Sn4Si9C (Cm), +1.6% uniaxial strain along [001] by HSE06 => energy relative to the unstrained cell 2.697 meV/atom, uniaxial stress, positive in tension 2.546 GPa
RhLi4O4 (I4/m, no. 87) by HSE06 => shear modulus (Hill average) 31.70 GPa, Young's modulus (Hill average) 82.53 GPa, elastic constant C11 98.63 GPa, elastic constant C12 49.32 GPa, elastic constant C13 56.86 GPa, elastic constant C33 101.6 GPa
CoCl2 (P-3m1, no. 164) by LDA => net moment 1.00 μB per atom
Hg2Pt2Ga (Immm) by PET-MAD-S 1.6 (machine-learned potential) (remark: without LO-TO splitting) => top optical phonon 271 cm⁻¹
K2RbP (Pm-3m, no. 221) by SevenNet-l3i5 (machine-learned potential) => volume 40.5 Å³ per atom
C6H8N2 (P2_1/c, no. 14) by r2SCAN+D4 => hole mass (harmonic mean over directions) 1.732 m_e
Mg2AgO6Br (R3), on the lattice of Mg2AgO6I by SCAN => reflectance at 589 nm 27.38 %, refractive index at 589 nm 2.550, extinction coefficient at 589 nm 1.201, refractive index at 193 nm 1.168, extinction coefficient at 193 nm 1.725
CoNi3 (I4/mmm) by GGA-PBEsol => energy of formation 0.00 eV per atom
C6H14O5 (C2, no. 5), at a pressure of 6 GPa by HSE06+D3(BJ) => lowest optical phonon at the zone centre (negative if imaginary) 77.76 cm⁻¹
Ba2Sc2O5 (Pbam), at 4 GPa by RS-DDH => computed band gap 4.80 eV
TiCu2Sr2Se5 (C2/m, no. 12) by r²SCAN => volume 22.9 Å³ per atom
C18H10Cl2N2 (P2_1/c, no. 14) by HSE06+D3 (remark: doubtful) => mean electron mass 3.26 electron masses
Fe4MnV5 (P4/mmm, no. 123) by GGA-PBEsol => density of states within about 0.2 eV of the Fermi level 1.192 states/eV per atom, spin polarisation near the Fermi level 57.02 %, largest spin moment on one atom 0.951 μB
BiScZn (P4/nmm, no. 129) by MACE-MPA-0 (machine-learned potential) (remark: doubtful: it relaxed to a cell whose proportions differ from the given one's by over 8%) => elastic constant C44 22.35 GPa, Poisson's ratio (Hill average) 0.188, longitudinal speed of sound in a polycrystal 2.940 km/s, transverse speed of sound in a polycrystal 1.822 km/s, elastic Debye temperature 208.7 K
Co7Ni2Cu (P3m1), -3.6% uniaxial strain along [0001] by EAM (force field) => energy relative to the unstrained cell 12.41 meV/atom, uniaxial stress, positive in tension -9.782 GPa
AlIn4P4Sb (Imm2, no. 44), ε_biax = -1.5% in the (001) plane by GFN1-xTB (tight binding) => energy relative to the unstrained cell 2.609 meV/atom, mean in-plane stress, positive in tension -1.062 GPa